{"compound": "rhombohedral Li7TaO6", "space_group": "R3", "method": "DFT-PBE", "lattice constant a [Å]": 5.573, "lattice constant c [Å]": 14.71, "density [g/cm³]": 4.098, "mean distance to the nearest neighbour [Å]": 1.936}
{"compound": "SnSi6C7", "space_group": "R3m", "method": "DFT-PBE", "computed smallest direct gap [eV]": 2.434}
{"compound": "RuIrO4", "space_group": "P-421m", "system": "-1.5% biaxial strain in the (110) plane", "method": "DFT-PBEsol", "volume [Å³ per atom]": 10}
{"compound": "L12 MnPt3", "space_group": "Pm-3m", "method": "DFT-PBE", "density of states within about 0.2 eV of the Fermi level [states/eV per atom]": 0.826, "mean Fermi velocity [10⁵ m/s]": 3.837, "spin polarisation near the Fermi level [%]": 23.14, "largest spin moment on one atom [μB]": 3.679, "expt.": "ordered moment 3.6 μB (Cu3Au type, for Mn, 77 K, atomically ordered)"}
{"compound": "monoclinic InAl3NAs3", "space_group": "Cm", "system": "+3% biaxial strain in the (001) plane", "method": "HSE06@PBE", "computed band gap [eV]": 1.0}
{"compound": "cubic PbF2", "space_group": "Fm-3m", "system": "at 2.5 GPa", "method": "PBE0@PBE", "computed smallest direct gap [eV]": 6.565, "expt.": "PbF2 (cubic, Fm-3m) at ambient pressure: band gap 5.0 eV"}
{"compound": "cristobalite-like BPO4", "method": "MACE-MPA-0 (machine-learned potential)", "shear modulus (Hill average) [GPa]": 60.91, "Young's modulus (Hill average) [GPa]": 134.2, "elastic constant C11 [GPa]": 154.6, "elastic constant C12 [GPa]": -45.28, "elastic constant C13 [GPa]": 41.23, "elastic constant C33 [GPa]": 148.2}
{"compound": "orthorhombic TaW2O8", "space_group": "Amm2", "method": "DFT-PBEsol", "remark": "doubtful", "shortest distance from O to its first shell of neighbours [Å]": 1.891}
{"compound": "Cs4BiNbCl12", "space_group": "R-3m", "method": "DFT-PBE", "energy of formation [eV per atom]": -1.6}
{"compound": "orthorhombic Re3Fe3Pt2", "space_group": "Amm2", "method": "MACE-MPA-0 (machine-learned potential)", "energy of formation [eV per atom]": -0.1}
{"compound": "tetragonal In3GaTe4", "space_group": "I422", "method": "MACE-MPA-0 (machine-learned potential)", "lowest optical phonon at the zone centre (negative if imaginary) [cm⁻¹]": -30.52}
{"compound": "monoclinic AgAl3", "space_group": "C2/m", "system": "started as C2/m", "method": "PBE+D3(BJ)", "computed band gap [eV]": 0.0}
{"compound": "hexagonal Al2NP", "space_group": "P-6m2", "method": "rev-vdW-DF2", "lattice constant a [Å]": 3.617, "lattice constant c [Å]": 7.185, "density [g/cm³]": 2.018, "mean distance to the nearest neighbour [Å]": 2.088}
{"compound": "hexagonal Ba3P", "space_group": "P63/mcm", "system": "at 2 GPa", "method": "DFT-PBEsol", "remark": "without LO-TO splitting", "top optical phonon [cm⁻¹]": 261}
{"compound": "orthorhombic V2Se5", "space_group": "Pbam", "method": "LAK", "density of states within about 0.4 eV of the Fermi level [states/eV per atom]": 0.639}
{"compound": "rhombohedral Li2NbOsS6", "space_group": "R-3", "method": "DFT-PBEsol", "density of states within about 0.2 eV of the Fermi level [states/eV per atom]": 0.716}
{"compound": "B1 HfN", "system": "-3% uniaxial strain along [001], other dimensions held", "method": "SevenNet-0 (machine-learned potential)", "lowest optical phonon at the zone centre (negative if imaginary) [cm⁻¹]": 344.2}
{"compound": "tetragonal Al3GaP4", "space_group": "I422", "system": "at 3 GPa", "method": "DFT-PBEsol", "volume [Å³ per atom]": 15}
{"compound": "tetragonal Ba3TiO5", "space_group": "I4/mcm", "system": "-0.5% biaxial strain in the (110) plane", "method": "DFT-PBE", "strain normal to the (110) plane [%]": 0.455}
{"compound": "TiTa8AlC6", "space_group": "P-6m2", "system": "+1.2% biaxial strain in the (0001) plane", "method": "MACE-MPA-0 (machine-learned potential)", "volume [Å³ per atom]": 13}
{"compound": "tetragonal Nb3WCo12", "space_group": "P4/mmm", "method": "PET-OMat-S (machine-learned potential)", "remark": "without LO-TO splitting", "top optical phonon [cm⁻¹]": 261}
{"compound": "HfVO4", "space_group": "Cmmm", "system": "-0.8% uniaxial strain along [100]", "method": "SevenNet-0 (machine-learned potential)", "volume [Å³ per atom]": 12}
{"compound": "trigonal Mo4S3Te5", "space_group": "P3m1", "method": "rev-vdW-DF2", "remark": "doubtful: the gap is so narrow that the bands may be crossed or inverted", "computed band gap [eV]": 0.1}
{"compound": "tetragonal PtAl3", "space_group": "P4/mmm", "system": "on the lattice of CuAl3", "method": "DFT-PBE", "lowest optical phonon at the zone centre (negative if imaginary) [cm⁻¹]": 89.30}